compound & space group & system & theory & density of states within about 0.4 eV of the Fermi energy [states/eV per atom] \\
\hline
SrPd6In6 & C2/m & neutral In vacancy (site 3 of 3), 26-atom cell & HSE06 hybrid DFT & 0.404 \\